When a substitutional Hf impurity at the Ti site in Ti2Ni3Si4 [P-3m1] (substitution level 1/8) is calculated with LDA, the average DOS within approximately ±0.4 eV of the Fermi level is 0.427 states/eV per atom. When ordered Cd0.8Hg0.2Se0.2Te0.8 [Cm] is calculated with Stillinger-Weber (force field), the Voigt–Reuss–Hill shear modulus is 20.25 GPa, the Hill Young's modulus E_H is 52.73 GPa, the isotropic Poisson ratio (VRH) is 0.302, the v_L (polycrystal) is 3.362 km/s, the shear sound speed (polycrystalline) is 1.790 km/s and the θ_D from elastic constants is 186.4 K. When the (110) rocksalt SrS surface [Fm-3m] (film thickness 10.6 Å) is calculated with r2SCAN, the CBM depth below vacuum is 1.8 eV. When pyrochlore La2Sn2O7 is calculated with evGW@r²SCAN, the calculated widest band gap in the vicinity of the Fermi level is 5.256 eV and the calculated ε(lowest unoccupied) − ε(highest occupied) is 5.256 eV. Experiment gives La2Sn2O7 (Fd-3m) a band gap of 4.3 eV (pyrochlore). When V2CuAl [P4/mmm] is calculated with r2SCAN, the lattice parameter a is 3.543 Å and the c is 4.163 Å. When the (010) Mg3S2Se surface [Immm] (film thickness 7.9 Å) is calculated with HSE06, the ionization energy is 5.5 eV. We ran PET-OMAD-S (machine-learned potential) on IrRh8 [I4/mmm] and found that its C44 is 210.1 GPa, its isotropic Poisson ratio (VRH) is 0.231, its v_L (polycrystal) is 6.212 km/s, its shear sound speed (polycrystalline) is 3.674 km/s and its θ_D from elastic constants is 508.3 K. We ran HSE06 on a (001)-oriented slab of BaSnCuSe3 (≈9-Å-thick layer with the outermost Se substituted by Te, indices in the ordered crystal's lattice basis) and found that its average DOS within approximately ±0.2 eV of the Fermi level is 0.190 states/eV per atom. We ran r2SCAN on a substitutional Sr impurity at the Y site (18-fold site) in Y2Pd5Cu5 [Pmmm] (substitution level 1/4) and found that its lattice parameter a is 4.305 Å, its b lattice parameter is 5.050 Å, its c is 8.983 Å, its average of the 18 shortest interatomic distances from the doping site is 3.275 Å and its relative change in volume per atom is 1.444 %. When güggenite (MgCu2O3) is calculated with r²SCAN+D3(BJ)-ATM, the average DOS within approximately ±0.4 eV of the Fermi level is 0.338 states/eV per atom. We ran HISS on an atomically thin sheet of WSTe [R3m] (4 layers thick) (remark: doubtful) and found that its CBM depth below vacuum is 3.0 eV. When ZrIrP [Pnma] is calculated with r2SCAN, the lattice parameter a is 6.529 Å, the b lattice parameter is 3.829 Å, the c is 7.379 Å, the crystallographic density D_x is 11.32 g/cc, the mean nearest-neighbor separation is 2.524 Å and the closest atom–atom distance is 2.436 Å. We ran r2SCAN on LaZn2GaGe [Cmme] and found that its average DOS within approximately ±0.4 eV of the Fermi level is 0.206 states/eV per atom. When a neutral Ni-site vacancy (site 5 of 8) in FePtPd2Ni12 [Pmm2] (32 atoms/cell) is calculated with optPBE-vdW (remark: doubtful), the net μ_spin per cell is 22.3 μ_B. We ran r2SCAN on a substitutional Al impurity at the Sn site in ζ-Cu10Sn3 [P63/m] (substitution level 1/6) and found that its lattice parameter a is 7.206 Å, its c is 7.835 Å, its average of the 13 shortest interatomic distances from the doping site is 2.686 Å and its relative change in volume per atom is -1.847 %. We ran optB86b-vdW on a substitutional Cl impurity at the O site (5-fold site) in Sr2PbO4-type Cd2SnO4 (substitution level 1/16) (remark: doubtful: it includes the strain energy of another functional's geometry) and found that its substitutional energy is 2.2 eV. When the (110) Na2LiCoH6 surface [Fm-3m] (film thickness 9.9 Å) is calculated with PBEsol, the ionization energy is 4.3 eV. When TaVCr2W2Mo2 [P-4m2] is calculated with optPBE-vdW (remark: doubtful: it includes the strain energy of another functional's geometry), the mixing energy relative to TaVW4Mo2 and TaVCr4Mo2 in the P-4m2 structure is 35.17 meV per atom. We ran BLYP on CaPdZn2Ge [C2] and found that its average DOS within approximately ±0.4 eV of the Fermi level is 0.459 states/eV per atom. We ran HISS+SOC on the (010) ZnInNO surface [Pmc21] (film thickness 17.4 Å) and found that its calculated direct band gap is 1.850 eV. When the (110) TiPd2In surface [Fm-3m] (film thickness 6.7 Å) is calculated with optB88-vdW, the electron work function is 4.5 eV. We ran HSE06 on InGa6Sb7 [P1] and found that its calculated widest band gap in the vicinity of the Fermi level is 0.718 eV and its calculated ε(lowest unoccupied) − ε(highest occupied) is 0.718 eV. We ran r²SCAN+D3(BJ)-ATM on a substitutional Sb impurity at the Y site in scheelite-type YVO4 (substitution level 1/4) and found that its substitutional energy is 7.7 eV. We ran LDA on NpPd2Ge2 [I4/mmm] and found that its volume is 17 Å^3/atom.